First-principles data

compound	case	theory	remark	result
monolayer H-MoTe2 on a polar monolayer of α-In2Se3-type Ga2S3	1×1 on 1×1 cells, the polar layer strained to fit, the polar layer's dipole towards H-MoTe2, which lies on its fourfold side	rev-vdW-DF2 with spin-orbit coupling	not checked against measurements	valence band maximum relative to the vacuum above (at K) -4.968 eV; share of the valence band maximum on layer 1 from the bottom 0.00 %; share of the valence band maximum on layer 2 from the bottom 100 %; conduction band minimum relative to the vacuum above (at K) -3.945 eV; share of the conduction band minimum on layer 1 from the bottom 0.00 %; share of the conduction band minimum on layer 2 from the bottom 100 %
N on O's site in amorphous In-Ga-Zn oxide (In:Ga:Zn = 3:1:2)	at an O site originally bonded to Ga at 1.85 Å, Zn at 2.02 Å, Zn at 2.05 Å, In at 2.11 Å, Fermi level at the conduction band minimum, against ½N2 and ½O2	HISS	a learned potential made the glass; not checked against measurements, and a related check on crystals missed; one site in one model; includes a lasting rearrangement of the glass	formation energy (charge +1) 5.81 eV